Calculated properties

formula	space group	case	method	remark	result
Al3Ni5	Cmmm, orthorhombic	Ni self-interstitial, near-⟨010⟩ Ni-Ni dumbbell on the Ni sublattice, a axis shorter than b	PBEsol + dilute-defect thermodynamics with r2SCAN vibrations	not checked against measurements	log10 of the equilibrium concentration per lattice site at 400 °C (stoichiometric crystal) -25.2; log10 of the equilibrium concentration per lattice site at 400 °C (0.2 at.% excess Al) -25.7; log10 of the equilibrium concentration per lattice site at 400 °C (0.2 at.% excess Ni) -24.7
lutetium monosilicide (LuSi)	Cmcm, orthorhombic	Lu-site vacancy	r2SCAN + dilute-defect thermodynamics with r2SCAN vibrations	this method missed its lab check on diffusion in compounds	log10 of the equilibrium concentration per lattice site at 400 °C (stoichiometric crystal) -15.1; log10 of the equilibrium concentration per lattice site at 400 °C (0.2 at.% excess Lu) -27.8; log10 of the equilibrium concentration per lattice site at 400 °C (0.2 at.% excess Si) -6.6
Al2Ti	Cmmm	interstitial Al, Al-Al dumbbell on Al's site, oriented about ⟨001⟩, with the a axis shorter than b	r2SCAN + dilute-defect thermodynamics with r2SCAN vibrations	not checked against measurements; uses lower magnetic states in which it wasn't relaxed	log10 of the equilibrium concentration per lattice site at 400 °C (stoichiometric crystal) -27.8; log10 of the equilibrium concentration per lattice site at 400 °C (0.2 at.% excess Al) -25.9; log10 of the equilibrium concentration per lattice site at 400 °C (0.2 at.% excess Ti) -29.8
pentamolybdenum trisilicide (Mo5Si3)	I4/mcm, tetragonal	Mo on the Si site, Wyckoff multiplicity 4, site symmetry 422	RPBE + dilute-defect thermodynamics with r2SCAN vibrations	not checked against measurements	log10 of the equilibrium concentration per lattice site at 400 °C (stoichiometric crystal) -14.9; log10 of the equilibrium concentration per lattice site at 400 °C (0.2 at.% excess Mo) -9.5; log10 of the equilibrium concentration per lattice site at 400 °C (0.2 at.% excess Si) -21.3
platinum dialuminide (PtAl2)	Fm-3m, cubic	Al self-interstitial, lowest-energy non-dumbbell interstitial found, in an open site	PBEsol + dilute-defect thermodynamics with r2SCAN vibrations	not checked against measurements	log10 of the equilibrium concentration per lattice site at 400 °C (stoichiometric crystal) -3.3; log10 of the equilibrium concentration per lattice site at 400 °C (0.2 at.% excess Al) -2.2; log10 of the equilibrium concentration per lattice site at 400 °C (0.2 at.% excess Pt) -3.9
AuAl	P21/m	Al on Au's site, site of multiplicity 2 and symmetry m, lowest such form found, cell with β = 92°	PBEsol + dilute-defect thermodynamics with r2SCAN vibrations	not checked against measurements	log10 of the equilibrium concentration per lattice site at 400 °C (stoichiometric crystal) -7.2; log10 of the equilibrium concentration per lattice site at 400 °C (0.2 at.% excess Al) -3.0; log10 of the equilibrium concentration per lattice site at 400 °C (0.2 at.% excess Au) -11.4
iridium (Ir)	Fm-3m, cubic	Ir vacancy	r2SCAN + dilute-defect thermodynamics with r2SCAN vibrations	this method missed its lab check on diffusion in compounds, but not in pure metals	log10 of the equilibrium concentration per lattice site at 400 °C -11.1
rhodium silicide (RhSi)	Pnma, orthorhombic	Rh self-interstitial, lowest-energy non-dumbbell interstitial found, in an open site	r2SCAN + dilute-defect thermodynamics with r2SCAN vibrations	not checked against measurements	log10 of the equilibrium concentration per lattice site at 400 °C (stoichiometric crystal) -21.9; log10 of the equilibrium concentration per lattice site at 400 °C (0.2 at.% excess Rh) -12.2; log10 of the equilibrium concentration per lattice site at 400 °C (0.2 at.% excess Si) -30.8